According to DFT (PBEsol), Ti6BSb2 (space group P-62m, hexagonal) has a N(E) within ~0.4 eV of EF of 0.687 states/eV per atom. According to r²SCAN+rVV10, Y substituting for La in CaLaFe2O6 (space group Pmn21) (1 in 4) has a N(E) within ~0.4 eV of EF of 0.218 states/eV per atom, a degree of spin polarisation around EF of 5.78 %, a total magnetization of the cell of 35.24 μB and a maximum site-projected spin moment of 3.669 μB. According to optPBE-vdW, a Br atom occupying a Se lattice site in Cu3AsSe4 (space group P-43m, cubic) (substituted fraction x = 1/16) has a N(E) within ~0.4 eV of EF of 0.470 states/eV per atom. According to HSE06 hybrid DFT, ZrMoSi4C6 (space group Pmm2, orthorhombic) has a N(E) within ~0.4 eV of EF of 0.132 states/eV per atom. According to DFT (PBEsol), MgHfPtZn (space group F-43m, cubic) has a N(E) within ~0.4 eV of EF of 0.408 states/eV per atom. According to HSE06 hybrid DFT, a Nb atom occupying a Ta lattice site in TaIrSi (space group Pnma, orthorhombic) (substituted fraction x = 1/8) has a N(E) within ~0.4 eV of EF of 0.182 states/eV per atom. At the optB88-vdW level, HfPd3Te7Se (space group P3m1) shows a N(E) within ~0.4 eV of EF of 0.446 states/eV per atom. According to HSE12s, Hf3Si2 (space group P4/mbm) has a N(E) within ~0.4 eV of EF of 0.529 states/eV per atom.